CoN2Sc (R-3m) by r²SCAN → atomic volume 9.2 Å^3/atom